Computed values

crystal & space group & system & theory & remark & result \\
\hline
trigonal PdFeTe$_2$ & P$\bar{3}$m1, #164 & - & DFT (LDA) & doubtful & second-order elastic constant C$_{44}$ 37.62 GPa; Poisson's ratio (Voigt–Reuss–Hill average) 0.322; v$_L$ (polycrystal) 3.815 km s⁻¹; polycrystalline transverse sound velocity 1.955 km s⁻¹; Θ$_D$ (elastic) 244.1 K \\
monoclinic RbNaPtAs$_2$ & C2/c, #15 & neutral Na-site vacancy (V$_{Na}$), 30 atoms/cell & DFT (r2SCAN) & - & mean radial displacement of the defect's first coordination shell (positive outward) 0.047 angstrom; largest atomic shift in the host crystal 0.275 angstrom \\
tetragonal CoPt$_4$Ni & P4/mmm, #123 & - & PET-OMat-S (machine-learned potential) & without LO-TO splitting & highest-frequency Γ mode without LO–TO splitting 240 cm^-1 \\
Sn$_2$S$_3$ & - & Sb substitutional on S (Sb$_{S}$) (2-fold site) in a sheet, 1 in every 18 substituted & hybrid DFT (HSE06) & doubtful: it includes the strain energy of another functional's geometry & substitution energy E$_{sub}$ 1.67 eV \\
delafossite CuAlO$_2$ & R$\bar{3}$m, #166 & Pd substitutional on Al (Pd$_{Al}$), 1 in every 13 substituted & DFT (r2SCAN) & - & net spin magnetization integrated over the cell 1 Bohr magnetons; largest single-site spin moment (m$_{max}$) 0.679 Bohr magnetons \\
orthorhombic VNbO$_4$ & Pmma, #51 & neutral O-site vacancy (v$_{O}$) (next to 2 Nb and 1 V), 24 atoms/cell & DFT (r2SCAN) & - & mean radial displacement of the defect's first coordination shell (positive outward) -0.038 angstrom; largest atomic shift in the host crystal 0.141 angstrom \\
orthorhombic Ag$_2$SnS$_2$Se(100) surface & Cmc2$_1$, #36 & 18.3 Å thick layer & DFT (LDA) & - & EA 4.96 eV \\
tetragonal PtPd$_3$Au$_2$(110) surface & P4/mmm, #123 & 11.9 Å thick layer & hybrid DFT (HSE06) & doubtful: it includes the strain energy of another functional's geometry & surface energy γ 1.41 J m-2 \\
α′-Ag3In & Pm-3m & As substituting for Ag, 1 in 24 & MACE-MPA-0 (machine-learned potential) & - & substitution energy E$_{sub}$ 0.56 eV \\
monoclinic NaTi$_5$Se$_8$ & C2/m, #12 & neutral Se-site vacancy (V$_{Se}$) (site 3 of 4), 28 atoms/cell & DFT (r2SCAN) & - & mean density of states in a window of roughly ±0.4 eV centred on E$_F$ 0.735 states/eV per atom \\
Sc3Pd2Al3Ga & P-6 & - & MS-PBEl & doubtful: it includes the strain energy of another functional's geometry & ΔH$_f$ -0.85 eV atom⁻¹ \\
rhombohedral HfPd$_4$Al$_3$ & R$\bar{3}$m, #166 & Nb substitutional on Hf (Nb$_{Hf}$), 1 in every 4 substituted & hybrid DFT (HSE06) & - & substitution energy E$_{sub}$ 1.38 eV \\
tetragonal Sr$_6$MgAg & I4/mmm, #139 & - & MACE-MPA-0 (machine-learned potential) & - & lowest zone-centre optic mode frequency (negative when imaginary) 35.27 cm^-1 \\
(100)-oriented Pb2AcNaS4 surface & I4/mmm, tetragonal & 5.9 Å film & BEEF-vdW & - & EA 2.48 eV \\
CrB-type LaGa(100) surface & - & 8.9 Å thick layer & DFT-PBEsol & - & work function φ 2.87 eV \\
NbRh & - & film, in (001) orientation,, thickness t ≈ 11 Å & HISS & - & mean density of states in a window of roughly ±0.2 eV centred on E$_F$ 0.527 states/eV per atom \\
rhombohedral Ge$_2$Bi$_2$S$_2$Te$_3$ & R3m, #160 & - & B3PW91 & - & calculated maximum gap around the Fermi energy 1.241 eV; calculated HOMO-LUMO energy gap ΔE$_{HL}$ 1.241 eV \\
monoclinic Y$_3$SnTe$_2$ & C2/c, #15 & Se substitutional on Te (Se$_{Te}$) (site 2 of 2), 1 in every 12 substituted & DFT-PBEsol & - & substitution energy E$_{sub}$ -0.71 eV \\
cubic La$_3$Se$_4$ & I$\bar{4}$3d, #220 & - & DFT (r2SCAN) & - & mean density of states in a window of roughly ±0.4 eV centred on E$_F$ 0.731 states/eV per atom \\
triclinic K$_4$As$_3$PH$_4$ & P1, #1 & - & DFT-PBEsol & - & electron effective mass m* 0.43 m_e \\
La2AgCu & - & (110) film, about 8 Å thick, with Au for the outermost Ag & DFT (r2SCAN) & - & work function φ 2.92 eV \\
tetragonal SrAg$_2$AuGa$_4$ & I4/mmm, #139 & - & DFT-PBEsol & - & mean density of states in a window of roughly ±0.4 eV centred on E$_F$ 0.390 states/eV per atom; formation energy referenced to the P4/mmm phases of SrAg$_3$Ga$_4$ and SrAu$_3$Ga$_4$ -0.655 meV per atom \\
Zr4S7Se & Cm & sheet, 3 layers & TASK & - & calculated VBM–CBM gap 1.76 eV \\
AgMnInTe3 & P1 & Se substituting for Te (next to 1 Ag, 1 In and 2 Mn), 1 in 18 & r²SCAN+rVV10 & - & calculated maximum gap around the Fermi energy 0.810 eV; calculated HOMO-LUMO energy gap ΔE$_{HL}$ 0.810 eV \\
rhombohedral Li$_2$MgCoF$_6$ & R3, #146 & neutral F-site vacancy (V$_{F}$) (site 1 of 2), 40 atoms/cell & DFT (r2SCAN) & doubtful: the cell's symmetry or starting geometry may have kept it from a lower structure & mean radial displacement of the defect's first coordination shell (positive outward) 0.159 angstrom; largest atomic shift in the host crystal 0.311 angstrom \\
hexagonal InGaSe$_2$ & P$\bar{6}$m2, #187 & Sn substitutional on Ga (Sn$_{Ga}$) (next to 1 In and 3 Se), 1 in every 12 substituted & r²SCAN+rVV10 & doubtful: it includes the strain energy of another functional's geometry & substitution energy E$_{sub}$ 1.39 eV \\
triclinic ReWCr$_{10}$ & P$\bar{1}$, #2 & - & HISS+SOC & - & calculated VBM–CBM gap 0.00 eV \\
orthorhombic MgCd$_2$Y$_3$Cu$_3$ & Amm2, #38 & - & PET-MAD-S 1.6 (machine-learned potential) & - & polycrystalline transverse sound velocity 2.130 km s⁻¹; Θ$_D$ (elastic) 257.5 K \\
RuCs2Cl6 & Fm-3m & substitutional Sr on the Cs site, 1 in 8 & hybrid DFT (HSE06) & - & net spin magnetization integrated over the cell 7 Bohr magnetons; largest single-site spin moment (m$_{max}$) 1.453 Bohr magnetons \\
monoclinic TaNb$_5$As$_2$P$_4$ & Cm, #8 & neutral O interstitial defect (O$_{i}$), relative to the pure elements, supercell of 36 atoms & SevenNet-l3i5 (machine-learned potential) & - & formation enthalpy -1.32 eV \\
tetragonal Pt$_2$CuGa(100) surface & I4/mmm, #139 & 9.9 Å thick layer & MS-PBEl & doubtful & mean density of states in a window of roughly ±0.2 eV centred on E$_F$ 0.425 states/eV per atom \\
Hf6PtP2 & P-62m & (10-10) surface, 12.7 Å film & MACE-MPA-0 (machine-learned potential) & - & surface energy γ 1.27 J m-2 \\